Computed values

PBE0-D3(BJ)//ωB97X-D3(BJ) run on gas-phase dissociative electron attachment e⁻ + InCl3(NMe3) → InCl2(NMe3) + Cl⁻ (remark: not checked against measurements) finished: thermochemical threshold energy at 0 K = 0.49 eV
LDA run on a bilayer of MoSSe (Se-Mo-S from the bottom) on WSe2 in AbA CaC stacking, sites lettered from the bottom, anions in capitals, strained to a common lattice (remark: not checked against measurements) finished: energy relative to AbA BcB stacking = 0.55 meV per unit cell, interlayer spacing between the facing atomic planes = 3.090 Å, electrostatic potential step (vacuum above minus below) = -696.9 mV, interlayer shear mode of rigid layers = 18.8 cm-1, interlayer breathing mode of rigid layers = 29.0 cm-1
harmonic transition-state theory on optB88-vdW//rev-vdW-DF2 run on splitting of surface-bound SiBrI2 into surface-bound SiBrI and one iodine adatom on the silicon/titanium-terminated (131) face of C54 TiSi2 (a-axis shortest, c-axis longest) (remark: the same calculation in rev-vdW-DF2 missed its lab check on barriers; a bond is so stretched that an adsorbate may be little more than its pieces) finished: log10 of the backward rate constant in s⁻¹ (300 °C, per site at unit coverages) = 2.5
HSE06 on r2SCAN geometries run on amorphous In-Ga-Zn oxide (In:Ga:Zn = 1:2:1), O atom (bonded to 1 In and 2 Ga; 3.45 Å from the defect) at interstitial H (charge +1; as a hydroxyl; nearest metals Zn at 2.5 Å, Zn at 2.5 Å, Zn at 2.5 Å, Ga at 3.2 Å and Ga at 3.2 Å) (remark: such values missed their lab check; a learned potential made the glass) finished: quadrupole coupling C_Q of ¹⁷O = 6.65 MHz
transition-state theory on PBE0-D3(BJ) with Lindemann falloff run on gas-phase reaction AlH(CH3)2 → Al(CH3) + CH4 (remark: the same calculation in ωB97M-V missed its lab check on main-group rates) finished: log10 of the rate constant in s⁻¹ (300 °C, in 100 Pa of N2) = -13.8
r²SCAN run on amorphous oxide with a metal composition of In:Ga:Zn = 2:2:1, Ga atom (bonded to 4 O at 1.80 to 1.87 Å), defect-free, quenched sample 2 (remark: such values missed their lab check; a learned potential made the glass; the sign means little, as η is near 1) finished: quadrupole coupling C_Q of ⁷¹Ga = 14.6 MHz, field-gradient asymmetry η = 0.92
r2SCAN on r2SCAN+rVV10 geometries run on amorphous silicon oxyfluoride (SiOF) whose F atomic fraction is 7% (represented by Si36F8O68), reaction Si-F + HBr → Si-Br + HF of one molecule with one Si-F bond, at one 1.58 Å bond picked as typical, with the attacked Si bonded to F at 1.58, O at 1.60, O at 1.62 and O at 1.62 Å, and the leaving F to 1 Si (remark: not checked against measurements; the glass is a bond-switching model) finished: energy of the molecule beside the bond before it reacts (relative to the free gas and the empty glass) = -0.13 eV
collision-limit rate theory on ωB97M-V//ωB97X-D3(BJ) run on gas-phase ligand-exchange reaction WOF4 + AlCl3 → WOClF3 + AlCl2F (remark: not checked against measurements; no saddle was found, and the real rate may be far lower) finished: log10 of an upper bound on the rate constant in cm³ molecule⁻¹ s⁻¹ (100 °C, high-pressure limit) = -9.7, log10 of an upper bound on the rate constant in cm³ molecule⁻¹ s⁻¹ (200 °C, high-pressure limit) = -9.7, log10 of an upper bound on the rate constant in cm³ molecule⁻¹ s⁻¹ (300 °C, high-pressure limit) = -9.6, log10 of an upper bound on the rate constant in cm³ molecule⁻¹ s⁻¹ (400 °C, high-pressure limit) = -9.6
r2SCAN on r2SCAN+rVV10 geometries run on pristine W(110), C atom (bonded to 3 H and Si; one of 3 alike) of intact adsorbed SiMe3Cl, coverage 0.88 per nm² (remark: at best metastable, as a reacted form is lower) finished: Bader charge of C (ground state) = -0.73 e, Bader charge of C (with the core hole, counting its charge) = -1.46 e, adsorbate's gain of Bader electrons with the core hole (which overstates the charge transfer) = 0.34, range of the initial-state C 1s shifts over the like atoms (highest less lowest) = 0.15 eV
PBE0-D3(BJ)//ωB97X-D3(BJ) run on the gas-phase dissociative ionization e⁻ + SiBr(OMe) → SiBr⁺ + OCH3 + 2 e⁻ (remark: not checked against measurements) finished: thermochemical threshold energy at 0 K = 11.90 eV
dielectric-dependent range-separated hybrid r2SCAN run on OH occupying one S site in an unsupported 1T-phase HfS2 monolayer (remark: a shallow level, mostly set by the cell's size; depends on the cell's size; such values missed their lab check) finished: transition level above valence band (+1/0) = 2.40 eV, transition level below conduction band (+1/0) = 0.66 eV, transition level relative to the vacuum level (+1/0) = -5.10 eV
HSE06-D3(BJ)//r2SCAN+rVV10 run on OH-covered bixbyite In2O3(111), bridging OH site density 3.4 per nm², reaction O-H* + InCp → O-In* + CpH (first ligand exchange), 1.78 nm² cell (remark: not checked against measurements) finished: reaction energy (from the separated reactants to the separated products) = -0.15 eV, reaction energy (from the separated reactants to the adsorbed products, before desorption) = -0.83 eV, desorption energy of the gaseous product = 0.68 eV
DD-PBE0 on HSE06 geometries run on wurtzite AlN in P63mc, interstitial C, charge +1, spin 1/2, about Cs symmetry, nucleus: Al with 3 N at 1.85 to 1.86 Å and 1 C at 1.95 Å, 2.72 Å from the atom with the most spin, mean of 2 alike (remark: the isotropic part lacks core polarization) finished: isotropic ²⁷Al hyperfine coupling a = 131 MHz, axial ²⁷Al hyperfine coupling b (A∥ = a + 2b) = 14.9 MHz
ωB97M-V/SMD//B3LYP-D4 with no outer waters run on the aqueous equilibrium [Cu(H2O)4]⁺ + C6H12NO4⁻ ⇌ [Cu(C6H12NO4)(H2O)] + 3 H2O, ligand, in any protonation state: bicinate (remark: this method missed its lab check; the method's mean absolute error on like measurements is 8.1 log units) finished: log10 of the binding constant at 25 °C = 10.7, standard Gibbs energy of reaction at 25 °C = -61.2 kJ/mol
harmonic transition-state theory on RPBE//rev-vdW-DF2 run on *PF3 → *PF2 + *F over Rh(211) finished: log10 of the forward rate constant in s⁻¹ (200 °C) = 1.6, log10 of the forward rate constant in s⁻¹ (300 °C) = 3.5, log10 of the forward rate constant in s⁻¹ (400 °C) = 4.9, log10 of the backward rate constant in s⁻¹ (300 °C, per site at unit coverages) = 3.0, log10 of the reaction probability per collision from the gas (300 °C) = -1.7
TASK on r2SCAN geometries run on SnO2 (P42/mnm) with a substitutional silicon concentration of 1.1×10²¹ cm⁻³ (4.17% of the tin positions), periodic array of neutral dopants, at the undoped r2SCAN lattice, no spin-orbit coupling (remark: not checked against measurements) finished: shift of the valence band edge on doping (aligned at the host's cores) = 0.172 eV, spectral weight kept by the valence band edge = 83 %, share of the valence band edge on Si = 0.0 %, shift of the conduction band edge on doping (aligned at the host's cores) = -0.040 eV, spectral weight kept by the conduction band edge = 99 %, share of the conduction band edge on Si = 1.2 %
r²SCAN run on WSi2 in I4/mmm, interstitial C (remark: not checked against measurements) finished: formation energy relative to that of C's most stable site (extreme W-rich limit, where a native defect costs no energy) = 2.56 eV, formation energy relative to that of C's most stable site (extreme Si-rich limit, where a native defect costs no energy) = 1.81 eV, formation energy relative to that of C's most stable site (chemical potentials midway between their two extremes) = 1.18 eV
HSE06-D3(BJ)//r2SCAN+rVV10 run on H-covered InP(001)-2×2, reaction H(g) + H* → H2(g) (abstraction by a radical) at a surface P atom, one H on each dimer, 1.39 nm² cell (remark: not checked against measurements) finished: reaction energy (from the separated reactants to the separated products) = -1.16 eV, reaction energy (from the separated reactants to the adsorbed products, before desorption) = -1.27 eV, desorption energy of the gaseous product = 0.11 eV
HSE06 on r2SCAN geometries run on amorphous oxide with a metal composition of In:Ga:Zn = 4:1:1, In atom (with a share of the trapped electrons; neighbours O at 2.14, 2.23 and 2.27 Å; nearest metal In at 2.88 Å; 3.55 Å from the defect) at interstitial H (charge -1; as a hydroxyl; nearest metals Zn at 2.2 Å, In at 2.4 Å, In at 2.6 Å, Ga at 2.7 Å and Zn at 3.2 Å) (remark: such values missed their lab check, which had only other elements; a learned potential made the glass; the structure isn't a minimum in HSE06; metals trap two of the electrons, and in HSE06 such forms are almost never as stable as charge +1; includes a lasting rearrangement of the glass) finished: quadrupole coupling C_Q of ¹¹⁵In = -273 MHz, field-gradient asymmetry η = 0.50
ωB97M-V//ωB97X-D3(BJ) run on gaseous MoMe(CO), name: carbonyl(methyl)molybdenum finished: electronic energy of the quartet relative to the sextet = 0.31 eV
ωB97M-V/SMD//B3LYP-D4 run on first transition state in the aqueous cleavage of the B-O bond of [B(OH)3-OSiH3]⁻ (a cluster model of borosilicate glass) by F⁻, 3 further explicit waters, etchant at 1 mol/L, dissociative path; at this point: B-O breaks (remark: continuum solvation is poor at so high a charge) finished: B-O Wiberg bond order (bond to the leaving group) = 0.25, intrinsic atomic orbital charge on the central B = 0.89 e, intrinsic atomic orbital charge on the leaving O = -1.00 e
HSE06 ΔSCF on r2SCAN geometries run on sapphire (Al2O3), substitutional P impurity at the Al site, charge -2, atom: P with 3 O at 1.93 to 1.94 Å and 1 Al at 2.51 Å, part of the defect (remark: such values missed their lab check, which had only other elements) finished: core-level P 2p binding-energy shift (relative to P on Al's site at charge +2) = -7.38 eV
RPBE ΔSCF on r2SCAN+rVV10 geometries run on pristine Mo(110), surface Mo atom (bonded to 10 Mo, and to C, O and Co of the adsorbate; 0.1 Å above the adsorbate-free surface's top heavy atom) beside the adsorbed product of the step Co(C5H5)(CO)* → Co(C5H5)* + CO* (earlier: CoCp(CO)2 dissociates at its bond to CO), coverage 0.89 per nm² (remark: its lab check passed, but had no case like this; the product may have lower forms) finished: core-level Mo 3d5/2 binding energy (from the Fermi level, calibrated to one measured line) = 227.86 eV, core-level Mo 3d5/2 binding-energy shift (relative to the substrate's own line) = -0.03 eV
CCSD(T)//ωB97X-D3(BJ) run on process CF3COF(g) + e⁻ → CF2CFO(g) + F⁺(g) + 2e⁻, parent molecule: trifluoroacetyl fluoride finished: thermochemical threshold energy at 0 K = 22.36 eV